Computed values

| Crystal | Symmetry | Functional | Average electron effective mass [m0] |
|---|---|---|---|
| AgBGeO₄ | I4̄ | r²SCAN | 0.40 |